DFT results

Cu3Au-type PdCu3 / PBEsol / formation energy -0.10 eV/atom
tungsten vanadium nitride (WVN) (R3m) / PBEsol / formation energy -0.59 eV/atom